Calculated properties

Compound	Space group	Functional	Result
Y3RhGa3Ge2	P-62m	r2SCAN	formation energy -0.90 eV/atom
intermetallic Ti<sub>5</sub>Pt<sub>6</sub>Cu	Immm, No. 71	r2SCAN	calculated band gap 0.00 eV
C<sub>10</sub>H<sub>5</sub>IO<sub>3</sub>	P-1, No. 2	r2SCAN+rVV10	nearest neighbours (C–H) 1.08 Å; nearest neighbours (C–O) 1.22 Å; nearest neighbours (C–C) 1.36 Å; nearest neighbours (C–I) 2.09 Å
intermetallic NaPb<sub>3</sub>	Pm-3m, No. 221	r2SCAN	formation energy -0.16 eV/atom
C<sub>15</sub>H<sub>19</sub>IN<sub>2</sub>O<sub>2</sub>S	P-1, No. 2	r2SCAN+rVV10	calculated least direct gap with spin-orbit coupling 2.42 eV
intermetallic WNi<sub>4</sub>Ir	F-43m, No. 216	r2SCAN	sizes of spin moments (with spin-orbit coupling, Ni) 0.40 μB; sizes of spin moments (with spin-orbit coupling, Ir) 0.14 μB; net spin moment (with spin-orbit coupling) 1.60 μB per formula unit
intermetallic HfZnGa	C2/m, No. 12	r2SCAN	plasma frequency 3.91 eV; rms Fermi velocity 5.56 ×10⁵ m/s; resistivity times mean free path 18.9 ×10⁻¹⁶ Ω m²; lowest plasma frequency 2.97 eV; highest plasma frequency 4.83 eV; resistivity times mean free path along best axis 13.2 ×10⁻¹⁶ Ω m²
intermetallic Sc<sub>2</sub>Pd<sub>4</sub>Zn<sub>3</sub>	C2/m, No. 12	r2SCAN	interband ε2 (0.5 eV) 69; interband ε2 (0.75 eV) 52; interband ε2 (1 eV) 36; interband ε2 (1.25 eV) 31; interband ε2 (1.5 eV) 28; interband ε2 (2 eV) 16
sodium tantalum sulfide (NaTaS<sub>3</sub>)	C2/c, No. 15	r2SCAN	electrons per atom (filled shells, Ta 5d) 3.5; electrons per atom (filled shells, S 3p) 4.7; band centre from the valence band top (filled shells, S 3p) -2.09 eV
CuSnAs	P3m1	r2SCAN	absorption of a small sphere in water (400 to 700 nm) 9.5 μm²/μm³; absorption of a small sphere in water (700 to 1350 nm) 3.5 μm²/μm³
intermetallic NbRhIn	P6<sub>3</sub>/mmc, No. 194	r2SCAN	unscreened plasma energy of free electrons 4.66 eV; least unscreened plasma energy over polarisations 3.61 eV; lowest plasmon 13.18 eV; plasmonic quality −ε1/ε2 at 633 nm 0.04; sunlight absorbed by an opaque piece 38 %; daylight through a 10 nm film 17 %
intermetallic CuAg<sub>2</sub>Zn<sub>3</sub>	Cmmm, No. 65	r2SCAN	nearest neighbours (Cu–Zn) 2.54 Å; nearest neighbours (Ag–Zn) 2.63 Å
La2Ag3	Cmcm	r2SCAN	electrons per atom (filled shells, La 5d) 2.3; band centre from the Fermi level (filled shells, La 5d) -1.70 eV; electrons per atom (filled shells, La 4f) 0.1; band centre from the Fermi level (filled shells, La 4f) -1.68 eV; electrons per atom (filled shells, Ag 4d) 9.8; band centre from the Fermi level (filled shells, Ag 4d) -5.10 eV
Ca3Au9In2	Immm	r2SCAN	volume 21.6 Å³/atom
LaRe2Si2	Imma	r2SCAN	resistivity times mean free path along worst axis 104 ×10⁻¹⁶ Ω m²
sodium copper oxide (Na<sub>3</sub>CuO<sub>2</sub>)	Ibam, No. 72	r2SCAN	hole mass (along c) 0.66 m_e; hole mass (along a) 3.0 m_e; hole mass (along b) 6.9 m_e